compound	symmetry	case	theory	remark	total magnetization of the cell [μB]	maximum local spin moment [μB]
wurtzite cadmium telluride	-	iron on the cadmium site (FeCd), 1 of 18 replaced	TASK	-	4	3.547
Ga4Al3P3As4	Cm	Hg substituting for Al (next to 2 As and 2 P), 1 in 6	mBEEF	doubtful	0.445	0.049
Sn3Zr2S5Se5	P3m1, No. 156	bromine on the selenium site (BrSe) (site 5 of 5), 1 of 15 replaced	r2SCAN+D3(BJ)-ATM	doubtful: the moment doesn't fit the electron count, so bands are partly filled on this k-mesh	0.510	0.093
Sc3In2Ga2N7	R3m	Si substituting for N (site 3 of 7), 14.3% Si	r2SCAN+D3(BJ)	doubtful	0.234	0.049